When the band of the antisymmetric C-H stretch of CH3 bonded to C (2 modes per cell) at the reacting site after the step O-H* + SiMe3(OEt) → O-SiMe2(OEt)* + CH4 on amorphous SiO₂ with a surface OH density of 4.1 nm⁻² (1.5 nm² per periodic cell) is calculated with rev-vdW-DF2 (remark: not checked against measurements; one small patch, and a learned potential made the glass; the product may have lower forms), the infrared band strength per cell for out-of-plane polarisation is 5.7 km/mol.